{"formula": "trigonal Ga4 S1 Se3", "sg": "P3m1, #156", "case": "Bi-on-Se substitution (site 1 of 3), under +2% of biaxial strain in the (0001) plane, 1 in 12", "xc": "PBE+D3(BJ)", "lattice constant a [Å]": 3.812, "lattice constant c [Å]": 15.69, "mean distance from the doped site to its 3 nearest neighbours [Å]": 2.699, "change in volume per atom [%]": 0.906}
{"formula": "Pb4SnSe5", "sg": "C2/m", "case": "Li substituting for Pb (site 1 of 2), 1 in 12", "xc": "GGA-PBEsol", "lattice constant a [Å]": 7.396, "lattice constant b [Å]": 4.243, "lattice constant c [Å]": 17.56, "mean distance from the doped site to its 6 nearest neighbours [Å]": 2.913, "change in volume per atom [%]": -2.244}
{"formula": "monoclinic Ti1 W1", "sg": "P21/m, #11", "xc": "r²SCAN", "lattice constant a [Å]": 2.769, "lattice constant b [Å]": 4.488, "lattice constant c [Å]": 5.277}
{"formula": "ScGe2SbTe5", "sg": "P3m1", "case": "Bi substituting for Te (next to 3 Sb), 5% Bi", "xc": "rev-vdW-DF2", "lattice constant a [Å]": 4.198, "lattice constant c [Å]": 17.22, "mean distance from the doped site to its 3 nearest neighbours [Å]": 3.020, "change in volume per atom [%]": 0.045}